Computed values

* SiO2 (space group P6222): RPBE ΔEf -2.65 eV atom⁻¹; vs experimental value: SiO2 (alpha quartz, P3121): formation enthalpy = -910.94 kJ/mol